Calculated properties

Crystal  Case  Method  Remark  Computed dopant-induced band-gap change ΔE_g between host-derived band edges [eV]
substitutionally Sb-doped MgZnO2 (Pmc21, 6.25% of Zn sites, 1.3×10²¹ cm⁻³)  ordered alloy, periodic neutral dopants, undoped r2SCAN lattice, site symmetry m, no SOC  DFT-r2SCAN  the same calculation in HSE06 missed its lab check; another form is close in energy, and other methods may prefer it  0.363